Computed values

compound; system; functional; remark; potential energy V (zero for the slab at rest with the projectile far away) [eV]
bare W(100) surface; one impact of a neutral 25 eV He atom, incident along the normal, on a line that passes 0.42 Å from W at the top and 1.76 Å from W 1.5 Å below the top, slab at 0 K, at the moment of the greatest force on the projectile; DFT (r2SCAN); "not checked against measurements; one trajectory, not a mean"; 21.18
Si(100)-(2×1), with one Cl on each dimer atom; one impact of a neutral 50 eV Ar atom, incident along the normal, on a line that passes 0.51 Å from Cl 1.9 Å above the top and 0.27 Å from Si at the top, slab at 0 K, at the moment of the greatest force on the projectile; DFT (r2SCAN); "not checked against measurements; one trajectory, not a mean"; 22.86
bare Pt(111) surface; one impact of a neutral 6.8 eV Xe atom, incident at 45° from the normal, on a line that passes 0.44 Å from Pt at the top and 1.89 Å from Pt at the top, slab at 0 K, at the moment of the greatest force on the projectile; PBEsol on r2SCAN geometries; "not checked against measurements; one trajectory, not a mean"; 2.21